{"formula": "an O vacancy near the interface of Al-doped HfO2/SiO2 on Si(001)", "case": "0.5 Å into the amorphous SiO2 from interface 2, the first interface of SiO2 with HfO2", "xc": "r2SCAN", "remark": "one site in one model; one charge is only metastable; includes a wider rearrangement of the stack; the same calculation in HSE06 missed its lab check", "Et − Ev (+1/0), Si [eV]": -2.20}
{"formula": "P_Si–H complex near the SiO2/Si(001) interface (model 3)", "case": "z = 3.4 Å into Si, with z = 0 at interface 1", "xc": "HSE06", "remark": "one site in one model; this method missed its lab check", "Et − Ev (+2/0), Si [eV]": 0.26}
{"formula": "H interstitial near the Si3N4–Si(111) interface", "case": "depth of 3.1 Å in amorphous Si3N4 from interface 2, 2 Si neighbor(s) in charge state +1, 1 Si neighbor(s) in charge state -1", "xc": "HSE06", "remark": "one site in one model; one charge is only metastable; includes a wider rearrangement of the stack; the H stays a proton, with its electrons on the stack's own atoms; not converged with the cell's size; this method missed its lab check", "Et − Ev (+1/0), Si [eV]": 1.74, "distance of the (+1/0) trap level below EC of Si [eV]": -0.61, "ε(+1/0) − E_VBM, a-Si3N4 [eV]": 3.07, "conduction band minimum of amorphous Si3N4 minus the (+1/0) charge transition level [eV]": 1.38}
{"formula": "N_2O≡Si• dangling bond with added S, near the Si4O5N2/Si(001) interface", "case": "in the amorphous Si4O5N2, 1.9 Å away from interface 1", "xc": "TASK", "remark": "one site in one model; a lower structure may be missing; the same calculation in HSE06 missed its lab check", "Et − Ev (0/-1), Si [eV]": 0.02}